Calculated properties

Task: estimate the DFT-HSE06 result for Fe_Ni in SrNiGe3 [I4mm] (1/5 substitution).
Answer: DOS within ~0.4 eV of E_F 0.279 states/eV per atom

Task: estimate the DFT-HSE06 result for N_O (site 1 of 8) in HfNb2TiO8 [Pm] (1/16 substitution) (remark: doubtful).
Answer: DOS within ~0.4 eV of E_F 0.119 states/eV per atom

Task: estimate the HISS result for neutral Va_F (site 3 of 3) in PdF5 [C2/c] (supercell size: 36 atoms).
Answer: DOS within ~0.4 eV of E_F 0.382 states/eV per atom

Task: estimate the r2SCAN+SOC result for neutral H_i in Zr4GaSb [P4/mcc] (supercell size: 24 atoms).
Answer: DOS within ~0.4 eV of E_F 0.568 states/eV per atom

Task: estimate the DFT-HSE06 result for AgInSe2 [R-3m].
Answer: DOS within ~0.4 eV of E_F 0.149 states/eV per atom

Q: What does DFT-PBEsol give for V substituting for Ta in Ta3W5 [Im-3m] (1 in 12)?
A: The DOS within ~0.4 eV of E_F is 0.538 states/eV per atom.

Q: What does AM05 give for a neutral Ni-on-Nb antisite in NbNi2 [I4/mmm] (27-atom cell)?
A: The DOS within ~0.4 eV of E_F is 0.761 states/eV per atom.

Task: estimate the HISS result for Au8Ge [I4/mmm].
Answer: DOS within ~0.4 eV of E_F 0.246 states/eV per atom

Task: estimate the DFT-HSE06 result for Zr3Ag3S8 [R-3m].
Answer: DOS within ~0.4 eV of E_F 0.249 states/eV per atom

Q: What does r2SCAN+SOC give for a neutral Nb vacancy (site 1 of 5) in TaNb12Sb3 [Pmmm] (32-atom cell)?
A: The DOS within ~0.4 eV of E_F is 0.796 states/eV per atom.

Q: What does DFT-r2SCAN give for N substituting for C in Ni3AuC [Pm-3m] (1 in 7)?
A: The DOS within ~0.4 eV of E_F is 0.839 states/eV per atom, the spin polarization near E_F is -22.15 %, the net μ_spin per cell is 6.646 Bohr magnetons and the maximum site-projected spin moment is 0.331 Bohr magnetons.

Q: What does HISS give for neutral Mg_i in Sr2MgAg3Bi4 [P-4m2] (supercell size: 30 atoms)?
A: The DOS within ~0.4 eV of E_F is 0.241 states/eV per atom.

Q: What does HISS give for P_As (site 1 of 3) in Sr2AuCu3As4 [P-4m2] (1/16 substitution)?
A: The DOS within ~0.4 eV of E_F is 0.267 states/eV per atom.

Task: estimate the r2SCAN+D3(BJ)-ATM+SOC result for Ga_Al in BaZn3Al4 [P4/mmm] (1/16 substitution).
Answer: DOS within ~0.4 eV of E_F 0.317 states/eV per atom

Task: estimate the HSE12s result for neutral H_i in ScAgGa [P31m] (supercell size: 27 atoms).
Answer: DOS within ~0.4 eV of E_F 0.341 states/eV per atom

Q: What does r2SCAN+SOC give for Mn_Ta in Ta2WGe3Si3 [C2] (1/6 substitution)?
A: The DOS within ~0.4 eV of E_F is 0.289 states/eV per atom.

Q: What does AM05+U give for P_N in LaNiSiN [P4/nmm] (1/8 substitution)?
A: The DOS within ~0.4 eV of E_F is 0.452 states/eV per atom.

Q: What does DFT-PBEsol give for In_Au (site 1 of 3) in BaAu3Ge [P4/nmm] (8.33% In-doped)?
A: The DOS within ~0.4 eV of E_F is 0.407 states/eV per atom.

Q: What does DFT-HSE06 give for neutral N_i in HfCo2NiSi5 [P3m1] (supercell size: 36 atoms)?
A: The DOS within ~0.4 eV of E_F is 0.287 states/eV per atom.

Q: What does SG4 give for neutral N_i in half-Heusler YbPtSb (supercell size: 24 atoms)?
A: The DOS within ~0.4 eV of E_F is 0.576 states/eV per atom.

Task: estimate the HSEsol result for neutral Mg_In (site 1 of 2) in Mg7In4Sn [P-3m1] (supercell size: 48 atoms).
Answer: DOS within ~0.4 eV of E_F 0.297 states/eV per atom

Task: estimate the DFT-r2SCAN result for Sr_Ca in Ca2Pd3Zn [R-3m] (1/8 substitution).
Answer: DOS within ~0.4 eV of E_F 0.326 states/eV per atom

Q: What does DFT-r2SCAN give for V4Al5 [I4/mmm]?
A: The DOS within ~0.4 eV of E_F is 0.652 states/eV per atom.

Task: estimate the DFT-HSE06 result for Ag_Pd in BaPdZn2 [Cmcm] (1/8 substitution).
Answer: DOS within ~0.4 eV of E_F 0.419 states/eV per atom